DFT results

Task: estimate the r2SCAN ΔSCF on r2SCAN+rVV10 geometries result for a Sn atom (bonded to 4 N) of intact adsorbed Sn(NMe2)4 on unpassivated germanium (100) in the p(2×2) tilted-dimer structure (adsorbed at an areal density of 0.78/nm²) (remark: its lab check passed, but had no case like this; its calibration, in a metal, may not carry over; at best metastable, as a reacted form is lower; less sure, as electrons probably drifted into a level that the hole pulls down).
Answer: Sn 3d5/2 binding energy (referenced to the vacuum level of the adsorbate-free surface, calibrated to one measured line) 491.02 eV